DFT results

Task: estimate the r²SCAN result for Be2MnNi2 in #99.
Answer: density 6.55 g/cm³, cohesive energy 4.37 eV/atom and states at Fermi level 0.45 per eV per atom

Q: What does r²SCAN give for Co2Pt in C2/c?
A: The density is 13.88 g/cm³, the energy above competing phases is 60 meV/atom, the cohesive energy is 5.11 eV/atom and the states at Fermi level is 0.79 per eV per atom.

Task: estimate the r2SCAN+rVV10 result for FeO6ReV in #113.
Answer: density 6.96 g/cm³, cohesive energy 5.92 eV/atom and states at Fermi level 0.217 per eV per atom

Q: What does r²SCAN give for LaRhTe in #62?
A: The density is 8.21 g/cm³, the energy above competing phases is 8 meV/atom, the cohesive energy is 5.17 eV/atom and the states at Fermi level is 0.026 per eV per atom.

Q: What does r2SCAN+rVV10 give for Cs3NbS4 in #62?
A: The density is 3.64 g/cm³, the energy above competing phases is -161 meV/atom and the cohesive energy is 4.20 eV/atom.

Task: estimate the r2SCAN+U result for Na3Ni2O6Ru in #12.
Answer: density 5.06 g/cm³ and energy above competing phases -21 meV/atom

Q: What does GGA-PBE give for Be3HfW2 in #191?
A: The density is 11.15 g/cm³, the energy above competing phases is 416 meV/atom, the cohesive energy is 5.56 eV/atom and the states at Fermi level is 0.59 per eV per atom.

Task: estimate the r²SCAN result for In2O11Te4 in #15 (no spin).
Answer: density 6.29 g/cm³ and cohesive energy 3.94 eV/atom

Task: estimate the r²SCAN result for Mn8Ir2Pt7Ga2 in I4mm.
Answer: density 13.58 g/cm³, cohesive energy 5.12 eV/atom and states at Fermi level 0.451 per eV per atom

Q: What does r²SCAN give for AlCo4Mn in #65?
A: The density is 7.55 g/cm³, the cohesive energy is 4.53 eV/atom and the states at Fermi level is 0.47 per eV per atom.

Q: What does r2SCAN+U give for AuF5Fe in #2?
A: The density is 5.79 g/cm³ and the energy above competing phases is 47 meV/atom.

Task: estimate the r2SCAN+U result for BeCoF5 in #15.
Answer: density 3.13 g/cm³

Q: What does r²SCAN give for KSbSe2 in #9?
A: The density is 3.28 g/cm³ and the cohesive energy is 2.87 eV/atom.

Task: estimate the r2SCAN+rVV10 result for AcF6Y in #11.
Answer: density 6.55 g/cm³ and cohesive energy 6.24 eV/atom

Task: estimate the r2SCAN+rVV10 result for CaMnSn in #129.
Answer: density 4.77 g/cm³, energy above competing phases -37 meV/atom and cohesive energy 3.60 eV/atom

Q: What does r2SCAN+rVV10 give for CrGaNi8 in #83?
A: The density is 9.06 g/cm³, the cohesive energy is 4.67 eV/atom and the states at Fermi level is 0.978 per eV per atom.

Task: estimate the r2SCAN+U result for FeLiO6Si2 in #145.
Answer: density 1.38 g/cm³ and energy above competing phases 170 meV/atom

Task: estimate the r2SCAN+rVV10 result for PtTe2 in P63/mmc.
Answer: density 7.87 g/cm³, energy above competing phases 75 meV/atom and cohesive energy 4.06 eV/atom
In the lab, PtTe2 (CdI2 type, P-3m1) shows a density of 9.8 g/cm³ (single crystal, slightly Pt-deficient, trace S, hydrostatic weighing).

Task: estimate the r²SCAN result for As2EuIrRu in #129.
Answer: density 10.20 g/cm³, cohesive energy 5.01 eV/atom and states at Fermi level 0.55 per eV per atom

Task: estimate the r²SCAN result for NiH in Fm-3m.
Answer: density 7.96 g/cm³, cohesive energy 3.50 eV/atom and states at Fermi level 0.37 per eV per atom

Task: estimate the r²SCAN result for Au3Ca2Zn14 in #166.
Answer: density 8.36 g/cm³, energy above competing phases 26 meV/atom, cohesive energy 2.12 eV/atom and states at Fermi level 0.30 per eV per atom

Q: What does r²SCAN give for Be3Fe2Ni in #166?
A: The density is 5.85 g/cm³, the energy above competing phases is 71 meV/atom, the cohesive energy is 4.43 eV/atom and the states at Fermi level is 0.51 per eV per atom.

Task: estimate the GGA-PBE result for palmierite-type Ba3O8P2.
Answer: density 5.06 g/cm³, energy above competing phases -116 meV/atom and cohesive energy 5.77 eV/atom
In experiments on it, the density is 5.25 g/cm³.

Task: estimate the r²SCAN result for half-Heusler BiGdPd.
Answer: density 10.31 g/cm³, energy above competing phases -138 meV/atom and cohesive energy 4.49 eV/atom